r2SCAN meta-GGA gives Zr5Sn3 [P63/mcm] a states at the Fermi level per eV per atom of its element (Zr 4d) of 0.69, a states at the Fermi level per eV per atom of its element (Sn 5s) of 0.005 and a states at the Fermi level per eV per atom of its element (Sn 5p) of 0.072.
r2SCAN+rVV10 gives Sr2AgAs [Amm2] a states at the Fermi level per eV per atom of its element (Sr 4d) of 0.082, a states at the Fermi level per eV per atom of its element (Ag 4d) of 0.005, a states at the Fermi level per eV per atom of its element (As 4s) of 0.001 and a states at the Fermi level per eV per atom of its element (As 4p) of 0.064.
r2SCAN meta-GGA gives CaYIr₂Ge₄ [Immm, No. 71] a states at the Fermi level per eV per atom of its element (Ca 3d) of 0.18, a states at the Fermi level per eV per atom of its element (Y 4d) of 0.41, a states at the Fermi level per eV per atom of its element (Ir 5d) of 0.34, a states at the Fermi level per eV per atom of its element (Ge 4s) of 0.025 and a states at the Fermi level per eV per atom of its element (Ge 4p) of 0.23.
r2SCAN meta-GGA predicts that Ni4Zn3Sn [I4/mmm] has a states at the Fermi level per eV per atom of its element (Ni 3d) of 0.77, a states at the Fermi level per eV per atom of its element (Zn 3d) of 0.011, a states at the Fermi level per eV per atom of its element (Sn 5s) of 0.054 and a states at the Fermi level per eV per atom of its element (Sn 5p) of 0.44.
r2SCAN meta-GGA predicts that La₂IrCuGe₄ [Amm2, No. 38] has a states at the Fermi level per eV per atom of its element (La 5d) of 0.37, a states at the Fermi level per eV per atom of its element (La 4f) of 0.078, a states at the Fermi level per eV per atom of its element (Ir 5d) of 0.35, a states at the Fermi level per eV per atom of its element (Cu 3d) of 0.12, a states at the Fermi level per eV per atom of its element (Ge 4s) of 0.038 and a states at the Fermi level per eV per atom of its element (Ge 4p) of 0.24.
r2SCAN meta-GGA predicts that CaNi₂SiP [I4mm, No. 107] has a states at the Fermi level per eV per atom of its element (Ca 3d) of 0.35, a states at the Fermi level per eV per atom of its element (Ni 3d) of 0.75, a states at the Fermi level per eV per atom of its element (Si 3p) of 0.37 and a states at the Fermi level per eV per atom of its element (P 3p) of 0.36.
r2SCAN meta-GGA predicts that CaMgSi₂ [Pnma, No. 62] has a states at the Fermi level per eV per atom of its element (Ca 3d) of 0.26 and a states at the Fermi level per eV per atom of its element (Si 3p) of 0.15.
r2SCAN meta-GGA predicts that CaCu₆Sn₆ [Immm, No. 71] has a states at the Fermi level per eV per atom of its element (Ca 3d) of 0.28, a states at the Fermi level per eV per atom of its element (Cu 3d) of 0.092, a states at the Fermi level per eV per atom of its element (Sn 5s) of 0.10 and a states at the Fermi level per eV per atom of its element (Sn 5p) of 0.32.
r2SCAN meta-GGA gives CsSrRhO₃ [C2/m, No. 12] a states at the Fermi level per eV per atom of its element (Sr 4d) of 0.052, a states at the Fermi level per eV per atom of its element (Rh 4d) of 1.00 and a states at the Fermi level per eV per atom of its element (O 2p) of 0.24.
r2SCAN meta-GGA gives Y3AgGa3Ge2 [P-62m] a states at the Fermi level per eV per atom of its element (Y 4d) of 0.58, a states at the Fermi level per eV per atom of its element (Ag 4d) of 0.11, a states at the Fermi level per eV per atom of its element (Ga 4s) of 0.082, a states at the Fermi level per eV per atom of its element (Ga 4p) of 0.21, a states at the Fermi level per eV per atom of its element (Ge 4s) of 0.023 and a states at the Fermi level per eV per atom of its element (Ge 4p) of 0.24.
r2SCAN meta-GGA predicts that HfNi₆Ge₄ [P6̄m2, No. 187] has a states at the Fermi level per eV per atom of its element (Hf 5d) of 1.25, a states at the Fermi level per eV per atom of its element (Ni 3d) of 0.68, a states at the Fermi level per eV per atom of its element (Ge 4s) of 0.028 and a states at the Fermi level per eV per atom of its element (Ge 4p) of 0.31.
r2SCAN meta-GGA predicts that ScZr3C2 [P-3m1] has a states at the Fermi level per eV per atom of its element (Sc 3d) of 0.65, a states at the Fermi level per eV per atom of its element (Zr 4d) of 0.64 and a states at the Fermi level per eV per atom of its element (C 2p) of 0.093.
r2SCAN meta-GGA gives MgCu₄Ge [F4̄3m, No. 216] a states at the Fermi level per eV per atom of its element (Cu 3d) of 0.050, a states at the Fermi level per eV per atom of its element (Ge 4s) of 0.008 and a states at the Fermi level per eV per atom of its element (Ge 4p) of 0.26.
r2SCAN meta-GGA predicts that Ba₄Au₃Br [Cmmm, No. 65] has a states at the Fermi level per eV per atom of its element (Ba 5d) of 0.38, a states at the Fermi level per eV per atom of its element (Au 5d) of 0.012 and a states at the Fermi level per eV per atom of its element (Br 4p) of 0.030.
r2SCAN meta-GGA predicts that YScCr2Si2C [Cm] has a states at the Fermi level per eV per atom of its element (Y 4d) of 0.40, a states at the Fermi level per eV per atom of its element (Sc 3d) of 0.51, a states at the Fermi level per eV per atom of its element (Cr 3d) of 0.61, a states at the Fermi level per eV per atom of its element (Si 3p) of 0.10 and a states at the Fermi level per eV per atom of its element (C 2p) of 0.054.
r2SCAN meta-GGA gives Au8Zn [I4/mmm] a states at the Fermi level per eV per atom of its element (Au 5d) of 0.098 and a states at the Fermi level per eV per atom of its element (Zn 3d) of 0.004.
r2SCAN+U predicts that Sr₃FeGe₂O₉ [P3̄m1, No. 164] has a states at the Fermi level per eV per atom of its element (Sr 4d) of 0.009, a states at the Fermi level per eV per atom of its element (Fe 3d) of 0.19, a states at the Fermi level per eV per atom of its element (Ge 4s) of 0.003, a states at the Fermi level per eV per atom of its element (Ge 4p) of 0.008 and a states at the Fermi level per eV per atom of its element (O 2p) of 0.29.
r2SCAN meta-GGA gives Ni₂Zn [C2/m, No. 12] a states at the Fermi level per eV per atom of its element (Ni 3d) of 0.82 and a states at the Fermi level per eV per atom of its element (Zn 3d) of 0.012.
r2SCAN meta-GGA predicts that NbV₃W₂ [Cmmm, No. 65] has a states at the Fermi level per eV per atom of its element (Nb 4d) of 0.93, a states at the Fermi level per eV per atom of its element (V 3d) of 1.28 and a states at the Fermi level per eV per atom of its element (W 5d) of 0.73.
r2SCAN meta-GGA gives Ti₂Pd₉In [P4/mmm, No. 123] a states at the Fermi level per eV per atom of its element (Ti 3d) of 0.49, a states at the Fermi level per eV per atom of its element (Pd 4d) of 0.18, a states at the Fermi level per eV per atom of its element (In 5s) of 0.061 and a states at the Fermi level per eV per atom of its element (In 5p) of 0.15.
r2SCAN meta-GGA gives V₂IrC [P6₃/mmc, No. 194] a states at the Fermi level per eV per atom of its element (V 3d) of 0.87, a states at the Fermi level per eV per atom of its element (Ir 5d) of 0.54 and a states at the Fermi level per eV per atom of its element (C 2p) of 0.051.
r2SCAN meta-GGA gives W₃Al [Pm3̄n, No. 223] a states at the Fermi level per eV per atom of its element (W 5d) of 0.44 and a states at the Fermi level per eV per atom of its element (Al 3p) of 0.13.
r2SCAN meta-GGA predicts that YScZn₂Sn₂ [P6₃/mmc, No. 194] has a states at the Fermi level per eV per atom of its element (Y 4d) of 0.26, a states at the Fermi level per eV per atom of its element (Sc 3d) of 0.47, a states at the Fermi level per eV per atom of its element (Zn 3d) of 0.005, a states at the Fermi level per eV per atom of its element (Sn 5s) of 0.007 and a states at the Fermi level per eV per atom of its element (Sn 5p) of 0.074.
r2SCAN+rVV10 gives Ba2PtGe [R3m] a states at the Fermi level per eV per atom of its element (Ba 5d) of 0.52, a states at the Fermi level per eV per atom of its element (Pt 5d) of 0.28, a states at the Fermi level per eV per atom of its element (Ge 4s) of 0.028 and a states at the Fermi level per eV per atom of its element (Ge 4p) of 0.63.
r2SCAN meta-GGA predicts that PdPt₄S₈ [R3̄m, No. 166] has a states at the Fermi level per eV per atom of its element (Pd 4d) of 0.36, a states at the Fermi level per eV per atom of its element (Pt 5d) of 0.099 and a states at the Fermi level per eV per atom of its element (S 3p) of 0.082.
r2SCAN meta-GGA gives ZnAl₅ [Cm, No. 8] a states at the Fermi level per eV per atom of its element (Zn 3d) of 0.016 and a states at the Fermi level per eV per atom of its element (Al 3p) of 0.26.
r2SCAN meta-GGA predicts that LaNi₂Cu [R3̄m, No. 166] has a states at the Fermi level per eV per atom of its element (La 5d) of 0.73, a states at the Fermi level per eV per atom of its element (La 4f) of 0.047, a states at the Fermi level per eV per atom of its element (Ni 3d) of 0.50 and a states at the Fermi level per eV per atom of its element (Cu 3d) of 0.17.
r2SCAN meta-GGA predicts that CaSc₂Ga₄ [Immm, No. 71] has a states at the Fermi level per eV per atom of its element (Ca 3d) of 0.31, a states at the Fermi level per eV per atom of its element (Sc 3d) of 1.15, a states at the Fermi level per eV per atom of its element (Ga 4s) of 0.019 and a states at the Fermi level per eV per atom of its element (Ga 4p) of 0.34.
r2SCAN meta-GGA gives Sr6Pd3Pt [P21/m] a states at the Fermi level per eV per atom of its element (Sr 4d) of 0.39, a states at the Fermi level per eV per atom of its element (Pd 4d) of 0.071 and a states at the Fermi level per eV per atom of its element (Pt 5d) of 0.090.
r2SCAN+rVV10 predicts that La₄BiSbS₂ [P2/m, No. 10] has a states at the Fermi level per eV per atom of its element (La 5d) of 0.68, a states at the Fermi level per eV per atom of its element (La 4f) of 0.13, a states at the Fermi level per eV per atom of its element (Bi 6s) of 0.002, a states at the Fermi level per eV per atom of its element (Bi 6p) of 0.14, a states at the Fermi level per eV per atom of its element (Sb 5s) of 0.002 and a states at the Fermi level per eV per atom of its element (Sb 5p) of 0.12.
r2SCAN meta-GGA gives WIr₂Al₈ [Immm, No. 71] a states at the Fermi level per eV per atom of its element (W 5d) of 0.28, a states at the Fermi level per eV per atom of its element (Ir 5d) of 0.14 and a states at the Fermi level per eV per atom of its element (Al 3p) of 0.098.
r2SCAN meta-GGA gives AuSn2S [R-3m] a states at the Fermi level per eV per atom of its element (Au 5d) of 0.056, a states at the Fermi level per eV per atom of its element (Sn 5s) of 0.091, a states at the Fermi level per eV per atom of its element (Sn 5p) of 0.45 and a states at the Fermi level per eV per atom of its element (S 3p) of 0.26.